Simulation summary

Within r²SCAN on HSE06 geometries, a defect pair of the H interstitial and a Si monovacancy (Hᵢ–V_Si) in 3C-carborundum (space group F4̄3m) (3C polytype, charge 0, spin 3/2, about C3v symmetry, nucleus: H with 1 C at 1.10 Å, part of the defect, 2.54 Å from the atom with the most spin) (remark: a state with opposed spins is lower; not HSE06's ground state) is found to have a ¹H Fermi contact coupling of 5.86 MHz, a ¹H anisotropic hyperfine constant b (A∥ = a + 2b) of 2.90 MHz and an atomic spin population (Voronoi partitioning) of 0.089 electrons.
Within PBEsol on HSE06 geometries, a defect pair of the H interstitial and a N dopant on an O site (Hᵢ–N_O) in low quartz (silicon(IV) oxide) (charge +1, spin 1/2, about C1 symmetry, nucleus: H with 1 N at 1.03 Å, part of the defect, 1.03 Å from the atom with the most spin) is found to have a ¹H Fermi contact coupling of -40.5 MHz, a ¹H anisotropic hyperfine constant b (A∥ = a + 2b) of 23.0 MHz and an atomic spin population (Voronoi partitioning) of 0.043 electrons.